Within transition-state theory on r2SCAN+rVV10, tetrakis(ethylmethylamido)hafnium adsorbed on a full inhibitor layer of trimethoxy(propyl)silane (bound by Si(nPr)(OMe)3 + H* → SiC5H13O2* + CH4O; 2.8 per nm²), less one molecule per cell, on OH-terminated amorphous SiO2 (4.1 OH nm⁻²) (surface cell area 1.45 nm²) (remark: not checked against measurements; crowded by its periodic images; one patch of a glass that a learned potential made; the slab has a lower form; with estimated vibrations) is found to have a Arrhenius activation energy of molecular desorption (250 °C) of 1.09 eV, a log10 of the prefactor of molecular desorption in s⁻¹ (250 °C) of 20.4, a log10 of the rate constant of molecular desorption in s⁻¹ (150 °C) of 7.5, a log10 of the rate constant of molecular desorption in s⁻¹ (250 °C) of 10.0 and a log10 of the rate constant of molecular desorption in s⁻¹ (350 °C) of 11.6. Within transition-state theory on optB88-vdW//r2SCAN+rVV10, HfCl4 adsorbed on a full inhibitor layer of pyridine (bound by pyridine → C5H4N* + ½ H2; 4.7 per nm²), less one molecule per cell, on clean tungsten (110) surface (surface cell area 1.48 nm²) (remark: not checked against measurements; the inhibitors move aside, over an unknown barrier; with estimated vibrations) is found to have a Arrhenius activation energy of molecular desorption (250 °C) of 2.12 eV, a log10 of the rate constant of molecular desorption in s⁻¹ (150 °C) of -6.9, a log10 of the rate constant of molecular desorption in s⁻¹ (250 °C) of -2.1 and a log10 of the rate constant of molecular desorption in s⁻¹ (350 °C) of 1.2. Tetrakis(tert-butoxo)hafnium adsorbed on a full inhibitor layer of acetic acid (bound by AcOH + NH2* → C2H3O2* + NH3; 4.3 per nm²), less one molecule per cell, on amorphous Si3N4 surface with 4.3 NH2 nm⁻² and 4.3 NH nm⁻² (surface cell area 1.16 nm²) was studied in transition-state theory on ωB97M-V//r2SCAN+rVV10 (remark: not checked against measurements; crowded by its periodic images; one patch of a glass that a learned potential made; the slab has a lower form; with estimated vibrations), where its Arrhenius activation energy of molecular desorption (250 °C) equals 1.41 eV, its log10 of the rate constant of molecular desorption in s⁻¹ (150 °C) equals 7.8 and its log10 of the rate constant of molecular desorption in s⁻¹ (250 °C) equals 11.0. Within transition-state theory on r2SCAN+rVV10, pentakis(dimethylamido)tantalum adsorbed on clean TiN(100) (surface cell area 1.16 nm²) (remark: not checked against measurements; crowded by its periodic images) is found to have a Arrhenius activation energy of molecular desorption (250 °C) of 1.87 eV, a log10 of the prefactor of molecular desorption in s⁻¹ (250 °C) of 23.7, a log10 of the rate constant of molecular desorption in s⁻¹ (150 °C) of 1.4, a log10 of the rate constant of molecular desorption in s⁻¹ (250 °C) of 5.7, a log10 of the rate constant of molecular desorption in s⁻¹ (350 °C) of 8.6 and a log10 of the rate constant of molecular desorption in s⁻¹ (450 °C) of 10.6. Mo(CO)6 adsorbed on a full inhibitor layer of hexafluoroacetylacetone (enol) (bound by Hhfac + OH* → C5HO2F6* + H2O; 2.7 per nm²), less one molecule per cell, on OH-terminated amorphous Al2O3 (7.2 OH nm⁻²) (surface cell area 1.11 nm²) was studied in transition-state theory on r2SCAN+rVV10 (remark: not checked against measurements; one patch of a glass that a learned potential made; the slab has a lower form; with estimated vibrations), where its Arrhenius activation energy of molecular desorption (250 °C) equals 0.50 eV, its log10 of the prefactor of molecular desorption in s⁻¹ (250 °C) equals 16.4, its log10 of the rate constant of molecular desorption in s⁻¹ (150 °C) equals 10.5, its log10 of the rate constant of molecular desorption in s⁻¹ (250 °C) equals 11.6 and its log10 of the rate constant of molecular desorption in s⁻¹ (350 °C) equals 12.4. HfCl4 adsorbed on a full inhibitor layer of trimethoxy(propyl)silane (bound by Si(nPr)(OMe)3 → SiC5H13O2* + CH2O* + ½ H2; 2.0 per nm²) on bare Mo(110) (1.54 nm² cell) was studied in transition-state theory on r2SCAN+rVV10 (remark: not checked against measurements; it binds more strongly between the inhibitors; with estimated vibrations), where its Arrhenius activation energy of molecular desorption (250 °C) equals 0.38 eV, its log10 of the prefactor of molecular desorption in s⁻¹ (250 °C) equals 16.5, its log10 of the rate constant of molecular desorption in s⁻¹ (150 °C) equals 11.9 and its log10 of the rate constant of molecular desorption in s⁻¹ (250 °C) equals 12.8. HfCl4 adsorbed on unpassivated (010)-oriented NiSi (Pnma axes, with b the smallest lattice constant) (surface cell area 1.13 nm²) was studied in transition-state theory on rev-vdW-DF2//r2SCAN+rVV10 (remark: not checked against measurements; includes a rearrangement of the surface; the slab has a lower form), where its Arrhenius activation energy of molecular desorption (250 °C) equals 1.57 eV, its log10 of the rate constant of molecular desorption in s⁻¹ (150 °C) equals -0.7, its log10 of the rate constant of molecular desorption in s⁻¹ (250 °C) equals 2.9, its log10 of the rate constant of molecular desorption in s⁻¹ (350 °C) equals 5.4 and its log10 of the rate constant of molecular desorption in s⁻¹ (450 °C) equals 7.1. Within transition-state theory on r2SCAN+rVV10, TaCl5 adsorbed on a full inhibitor layer of aniline (bound by aniline → C6H6N* + ½ H2; 1.9 per nm²), less one molecule per cell, on bare Ru(0001) (1.57 nm² cell) (remark: not checked against measurements; with estimated vibrations) is found to have a Arrhenius activation energy of molecular desorption (400 °C) of 4.13 eV, a log10 of the prefactor of molecular desorption in s⁻¹ (400 °C) of 18.0, a log10 of the rate constant of molecular desorption in s⁻¹ (250 °C) of -21.8, a log10 of the rate constant of molecular desorption in s⁻¹ (400 °C) of -12.9 and a log10 of the rate constant of molecular desorption in s⁻¹ (550 °C) of -7.3. (cyclopentadienyl)tris(dimethylamido)hafnium adsorbed on a full inhibitor layer of butyl(dimethylamino)dimethylsilane (bound by SiMe2(nBu)(NMe2) → SiC8H20N* + ½ H2; 1.3 per nm²) on bare Cu(111) (1.48 nm² cell) was studied in transition-state theory on optB88-vdW//r2SCAN+rVV10 (remark: not checked against measurements; with estimated vibrations), where its Arrhenius activation energy of molecular desorption (250 °C) equals 1.04 eV, its log10 of the rate constant of molecular desorption in s⁻¹ (150 °C) equals 6.8, its log10 of the rate constant of molecular desorption in s⁻¹ (250 °C) equals 9.1 and its log10 of the rate constant of molecular desorption in s⁻¹ (350 °C) equals 10.7. Within transition-state theory on optB88-vdW//r2SCAN+rVV10, MoCl5 adsorbed on a full inhibitor layer of acetic acid (bound by AcOH + OH* → C2H3O2* + H2O; 5.6 per nm²), less one molecule per cell, on Cu2O(100) slab with 5.6 bridge-bonded OH per nm² (native Cu oxide model) (surface cell area 1.43 nm²) (remark: not checked against measurements; with estimated vibrations) is found to have a Arrhenius activation energy of molecular desorption (400 °C) of 1.06 eV, a log10 of the rate constant of molecular desorption in s⁻¹ (250 °C) of 7.5, a log10 of the rate constant of molecular desorption in s⁻¹ (400 °C) of 9.8 and a log10 of the rate constant of molecular desorption in s⁻¹ (550 °C) of 11.2. MoO2Cl2 adsorbed on a full inhibitor layer of ethanol (bound by EtOH → C2H5O* + H*; 5.1 per nm²), less one molecule per cell, on bare C54-phase TiSi2(001) (surface cell area 1.57 nm²) was studied in transition-state theory on r2SCAN+rVV10 (remark: not checked against measurements; the slab has a lower form; with estimated vibrations), where its Arrhenius activation energy of molecular desorption (400 °C) equals 1.72 eV, its log10 of the prefactor of molecular desorption in s⁻¹ (400 °C) equals 17.9, its log10 of the rate constant of molecular desorption in s⁻¹ (250 °C) equals 1.3, its log10 of the rate constant of molecular desorption in s⁻¹ (400 °C) equals 5.0 and its log10 of the rate constant of molecular desorption in s⁻¹ (550 °C) equals 7.3. MoCl5 adsorbed on a full inhibitor layer of butylphosphonic acid (bound by BuPO3H2 + H* → PC4H10O3* + H2; 5.1 per nm²), less one molecule per cell, on H/Si(100)-(2×1) at one H per dimer atom (surface cell area 1.18 nm²) was studied in transition-state theory on rev-vdW-DF2//r2SCAN+rVV10 (remark: not checked against measurements; with estimated vibrations), where its Arrhenius activation energy of molecular desorption (400 °C) equals 0.49 eV, its log10 of the rate constant of molecular desorption in s⁻¹ (250 °C) equals 11.8 and its log10 of the rate constant of molecular desorption in s⁻¹ (400 °C) equals 12.9. Butanoic acid adsorbed on OH-terminated amorphous HfO2 (6.7 OH nm⁻²) (surface cell area 1.19 nm²) was studied in transition-state theory on r2SCAN+rVV10 (remark: not checked against measurements; one patch of a glass that a learned potential made), where its Arrhenius activation energy of molecular desorption (250 °C) equals 1.52 eV, its log10 of the prefactor of molecular desorption in s⁻¹ (250 °C) equals 18.4, its log10 of the rate constant of molecular desorption in s⁻¹ (150 °C) equals 0.3, its log10 of the rate constant of molecular desorption in s⁻¹ (250 °C) equals 3.8, its log10 of the rate constant of molecular desorption in s⁻¹ (350 °C) equals 6.1 and its log10 of the rate constant of molecular desorption in s⁻¹ (450 °C) equals 7.8.